ordered Cd0.375Hg0.5Zn0.125Te [Pm], neutral Te on the Hg site (site 2 of 4), 32-atom cell, from the pure elements; LDA (remark: doubtful: it includes the strain energy of another functional's geometry); formation energy: 1.6 eV
Cd6SSe2Te3 [P-4m2], neutral Cd vacancy (site 1 of 3), 24-atom cell, from the pure elements; TM (remark: doubtful: it includes the strain energy of another functional's geometry); formation energy: 2.1 eV
In2GaP2As [P-3m1], neutral vacancy on the P sublattice, 24-atom cell, from the pure elements; mBEEF (remark: doubtful: it includes the strain energy of another functional's geometry); formation energy: -0.3 eV
IrInO4 [I41md], neutral vacancy on the In sublattice, 24-atom cell, from the pure elements; TM (remark: doubtful: it includes the strain energy of another functional's geometry); formation energy: 6.1 eV
Sc3RhAu2 [P4/mmm], neutral Au on the Rh site, 24-atom cell, from the pure elements; r2SCAN; formation energy: 0.5 eV
Ga4Al4N5As3 [Cm], neutral vacancy on the Al sublattice (next to 2 N), 32-atom cell, from the pure elements; HSE06 (remark: doubtful: it includes the strain energy of another functional's geometry); formation energy: 3.1 eV
Y6RuSb2 [P-62m], neutral interstitial Ru, 27-atom cell, from the pure elements; PET-OMAD-S (machine-learned potential); formation energy: 0.9 eV
BeHg6Te7 [R3], neutral vacancy on the Te sublattice (site 3 of 3), 28-atom cell, from the pure elements; r²SCAN+SOC (remark: doubtful: it includes the strain energy of another functional's geometry); formation energy: 1.5 eV
RbMgBiCl6 [P312], neutral Ar at an interstitial site, 27-atom cell, from the pure elements; PET-OMat-S (machine-learned potential); formation energy: 0.7 eV
Sr8PtBi5 [I-4], neutral vacancy on the Bi sublattice (site 2 of 2), 28-atom cell, from the pure elements; r2SCAN; formation energy: 1.5 eV
Ba2CuZn3Sn4 [P-4m2], neutral He at an interstitial site, 30-atom cell, from the pure elements; r²SCAN+SOC (remark: doubtful: it includes the strain energy of another functional's geometry); formation energy: 1.3 eV
Fe7Ga [I4/mmm], neutral Fe vacancy (site 3 of 3), 32-atom cell, Ga-rich; PET-OMat-S (machine-learned potential); formation energy: 1.5 eV
La7Ir2Te2 [Imm2], neutral vacancy on the La sublattice (site 1 of 4), 33-atom cell, from the pure elements; PET-MAD-S 1.6 (machine-learned potential); formation energy: 1.4 eV
Pt3Se4Te2, neutral vacancy on the Pt sublattice (next to 3 Se and 3 Te) in a sheet, 27-atom cell, from the pure elements; PBEsol; formation energy: 2.7 eV
Ti4MnSe8 [I-4m2], neutral interstitial Ti, 26-atom cell, from the pure elements; PBEsol; formation energy: -1.6 eV
Sr2AuCu3Sn4 [P-4m2], neutral vacancy on the Sn sublattice (site 1 of 3), 30-atom cell, from the pure elements; optPBE-vdW (remark: doubtful: it includes the strain energy of another functional's geometry); formation energy: 0.9 eV
HfPt3Se5Te3 [P3m1], neutral Se vacancy (site 2 of 5), 36-atom cell, from the pure elements; r²SCAN+D3(BJ); formation energy: 2.1 eV
ScInN2 [P-4m2], neutral F interstitial, 32-atom cell, from the pure elements; OFR2 (remark: doubtful: it includes the strain energy of another functional's geometry); formation energy: -1.1 eV
ordered CaTe0.75Se0.25 [Pm-3m], neutral vacancy on the Te sublattice, 32-atom cell, from the pure elements; HSE06; formation energy: 4.3 eV
Sn5Ge4Si3 [Pm], neutral vacancy on the Ge sublattice (next to 2 Si and 2 Sn), 24-atom cell, from the pure elements; HSE06 (remark: doubtful: it includes the strain energy of another functional's geometry); formation energy: 1.8 eV
RhNiAuIn [F-43m], neutral vacancy on the Au sublattice, 32-atom cell, from the pure elements; PBEsol; formation energy: 1.7 eV
YMnSi [Pnma], neutral vacancy on the Y sublattice, 24-atom cell, from the pure elements; PET-OMat-S (machine-learned potential); formation energy: 3.4 eV
SnSi6CGe6 [P1], neutral vacancy on the Ge sublattice (site 6 of 6), 28-atom cell, from the pure elements; rMS-RPBEl (remark: doubtful: it includes the strain energy of another functional's geometry); formation energy: 1.4 eV
InGa5N5Sb [P3m1], neutral Ga vacancy (site 2 of 5), 36-atom cell, from the pure elements; r²SCAN+SOC (remark: doubtful: it includes the strain energy of another functional's geometry); formation energy: 1.1 eV
Ga5AlAs2Sb4 [Cm], neutral Sb on the As site (next to 2 Al and 2 Ga), 36-atom cell, from the pure elements; SevenNet-l3i5 (machine-learned potential); formation energy: 0.5 eV
B4PAs2Sb [Pmm2], neutral As-on-Sb antisite, 32-atom cell, from the pure elements; r2SCAN; formation energy: -1.2 eV
Ge2Si [Pmm2], neutral Ge vacancy (site 5 of 8), 48-atom cell, Si-rich; HSE06 (remark: doubtful: it includes the strain energy of another functional's geometry); formation energy: 3.7 eV
CuIn4AlO8 [F-43m], neutral vacancy on the O sublattice (next to 1 Cu and 3 In), 28-atom cell, from the pure elements; r²SCAN+D3(BJ)-ATM; formation energy: 3.8 eV
SnSi11 [P31m], neutral interstitial Si, 36-atom cell, Sn-rich; LDA (remark: doubtful: it includes the strain energy of another functional's geometry); formation energy: 2.5 eV
MnFe2Co2Ni7 [P-4m2], neutral C at an interstitial site, 48-atom cell, from the pure elements; PET-OMat-S (machine-learned potential); formation energy: 0.3 eV
NbZn2Ga [P4/mmm], neutral Ga-on-Nb antisite, 32-atom cell, from the pure elements; PET-MAD-S 1.6 (machine-learned potential); formation energy: 2.5 eV
Hf2TiTe6, neutral Te vacancy (next to 3 Hf) in a sheet, 27-atom cell, from the pure elements; r²SCAN+SOC (remark: doubtful: it includes the strain energy of another functional's geometry); formation energy: 2.7 eV